Simulation summary

| Formula | Symmetry | Functional | Direct absorption edge (α = 1 μm⁻¹) [eV] | Theoretical absorption edge offset above E_g [eV] | Direct absorption edge (α = 10 μm⁻¹) [eV] | Linear absorption coefficient (direct transitions, 589 nm) [per μm] | Photovoltaic efficiency limit of a 0.5 μm film from direct optical transitions [%] |
|---|---|---|---|---|---|---|---|
| CdC₄O₄·2H₂O | P2₁/c | r2SCAN+rVV10 shifted to the HSE06 gap | 4.29 | 0.18 | 4.46 | 0.00 | 0.0 |
| C₃₂H₃₀Cu₂N₆O₆ | P-1 | r2SCAN+rVV10 shifted to the HSE06 gap | 3.55 | 0.03 | 4.87 | 0.00 | 0.2 |
| KNaSnF6 | P312 | r2SCAN shifted to the HSE06 gap | 8.26 | 0.31 | 8.58 | 0.00 | 0.0 |
| C₁₀H₈Cl₂O₃ | Cc | r2SCAN+rVV10 shifted to the HSE06 gap | 4.06 | 0.34 | 4.08 | 0.00 | 0.0 |
| lead aluminum chloride PbAlCl₅ | C2/c | r2SCAN+rVV10 shifted to the HSE06 gap | 4.07 | 0.01 | 4.18 | 0.00 | 0.0 |
| C28H24CoN18 | P-1 | r2SCAN+rVV10 shifted to the HSE06 gap | 5.53 | 1.21 | 5.56 | 0.00 | 0.0 |
| Ag₂UO₂(SeO₃)₂ | P2₁/c | r2SCAN shifted to the HSE06 gap | 3.29 | 0.02 | 3.60 | 0.00 | 2.2 |
| C2H3Cl3 | Pnma | r2SCAN+rVV10 shifted to the HSE06 gap | 6.51 | 0.40 | 6.96 | 0.00 | 0.0 |
| apatite-type Pb₅V₃O₁₂Cl | - | r2SCAN shifted to the HSE06 gap | 4.16 | 0.27 | 4.24 | 0.00 | 0.0 |
| C₃H₂Cl₃N₃ | P2₁/c | r2SCAN+rVV10 shifted to the HSE06 gap | 4.72 | 0.07 | 4.82 | 0.00 | 0.0 |
| hafnium tetrabromide | P2/c | r2SCAN+rVV10 shifted to the HSE06 gap | 4.31 | 0.16 | 4.48 | 0.00 | 0.0 |
| NaBi(SeO₄)₂ | C2/m | r2SCAN shifted to the HSE06 gap+SOC | 4.44 | 0.30 | 4.53 | 0.00 | 0.0 |
| sodium calcium bromide NaCaBr₃ | R-3 | r2SCAN+rVV10 shifted to the HSE06 gap | 5.93 | 0.07 | 6.43 | 0.00 | 0.0 |
| Bi₂(AsO₅)(OH) | Cm | r2SCAN shifted to the HSE06 gap+SOC | 4.17 | 1.08 | 4.53 | 0.00 | 0.0 |
| gadolinium indate | P6₃cm | r2SCAN shifted to the HSE06 gap | 3.81 | 0.37 | 4.57 | 0.00 | 0.3 |
| copper(II) hexafluorotitanate | P-1 | r2SCAN shifted to the HSE06 gap | 4.61 | 0.05 | 6.18 | 0.00 | 0.0 |
| Sr₂CaAlO₄F | Fmmm | r2SCAN shifted to the HSE06 gap | 6.64 | 0.54 | 7.26 | 0.00 | 0.0 |
| Li₄MnGeO₆ | C2 | r2SCAN+U shifted to the HSE06 gap | 4.51 | 0.18 | 4.59 | 0.00 | 0.0 |
| C₆H₈Cl₈N₄Pt | Pnnm | r2SCAN+rVV10 shifted to the HSE06 gap | 3.53 | 0.18 | 4.08 | 0.00 | 1.1 |
| barium palladium oxide BaPdO₃ | P6₃mc | r2SCAN shifted to the HSE06 gap | 3.85 | 0.52 | 4.09 | 0.00 | 0.3 |
| cesium thallium iron oxide Cs₂TlFeO₄ | I-4 | r2SCAN+U shifted to the HSE06 gap | 2.91 | 0.11 | 3.08 | 0.00 | 5.4 |
| K2Cu2MnCl6 | C2/m | r2SCAN+U+rVV10 shifted to the HSE06 gap | 3.88 | 0.25 | 4.45 | 0.00 | 0.2 |
| sodium magnesium cadmium fluoride Na₂MgCdF₆ | P2₁/c | r2SCAN shifted to the HSE06 gap | 7.57 | 0.49 | 7.96 | 0.00 | 0.0 |
| Pb₁₂Ta₉O₂₀F₂₉ | I4/m | r2SCAN shifted to the HSE06 gap | 4.79 | 0.73 | 5.13 | 0.00 | 0.0 |
| TlBa₄SbO₈ | Cmmm | r2SCAN shifted to the HSE06 gap | 4.10 | 0.82 | 4.49 | 0.00 | 0.0 |
| Li₅NiOF₅ | P4/mmm | r2SCAN+U shifted to the HSE06 gap | 5.00 | 0.39 | 5.28 | 0.00 | 0.0 |
| sodium magnesium manganese fluoride Na₂MgMnF₆ | P2₁/c | r2SCAN+U shifted to the HSE06 gap | 7.22 | 1.91 | 9.03 | 0.00 | 0.0 |
| Ba3LaNp2O9 | Cm | r2SCAN shifted to the HSE06 gap | 2.79 | 0.03 | 2.90 | 0.00 | 5.5 |
| sodium ditellurite | C2/c | r2SCAN shifted to the HSE06 gap | 4.16 | 0.07 | 4.58 | 0.00 | 0.0 |
| Cs₂SiCl₅F | I4mm | r2SCAN+rVV10 shifted to the HSE06 gap | 5.69 | 0.62 | 8.06 | 0.00 | 0.0 |
| C5H6N3NaO7 | P21/m | r2SCAN+rVV10 shifted to the HSE06 gap | 3.48 | 0.21 | 3.53 | 0.00 | 1.5 |
| SrBr2·2H2O | C2/m | r2SCAN+rVV10 shifted to the HSE06 gap | 5.88 | 0.15 | 6.73 | 0.00 | 0.0 |